| formula | symmetry | system | theory | lattice thermal conductivity along c at 300 K by the Boltzmann equation in r2SCAN [W/(m K)] | lab value |
|---|---|---|---|---|---|
| CuPt-ordered AlAs2Ga | R3m | - | r2SCAN | 39.22 | Al0.5Ga0.5As (alloy, F-43m): thermal conductivity = 11 W/(m K) (alloy) |
| orthorhombic Be2MgSe3 | Cmc21 | temperature: 300 | r2SCAN | 20.87 | - |